Computed values

At the DFT-r2SCAN level, a 2D form of BiSbSeTe2 (ε_yy = +4.5%, other strain components zero, y in-plane and ⊥ shortest lattice vector) shows a valence band maximum below the vacuum level of 5.4 eV.
According to revPBE, a 2D form of ordered In0.5Ga0.5S (at the lattice parameters of InGaSe2) has a valence band maximum below the vacuum level of 5.9 eV.